First-principles data

Compound  Space group  Theory  Remark  Longitudinal sound velocity vl (polycrystalline) [km s⁻¹]  Transverse sound velocity vt of the polycrystalline aggregate [km s⁻¹]  Debye temperature (elastic) [K]
Ge2 Se3 Sn2 Te5  P1  DFT (r2SCAN)  doubtful: it relaxed to a cell whose proportions differ from the given one's by over 8%  2.480  1.309  133.8
Sc4HfZrIn2  I4/mmm  hybrid DFT (HSE06)  -  4.810  2.807  325.6
Fe4 Pd1 V1  F-43m  MACE-MPA-0 (machine-learned potential)  -  6.006  3.354  476.1
Al2 Mo3 V6 Zn1  Immm  DFT-PBEsol  -  6.037  2.587  362.8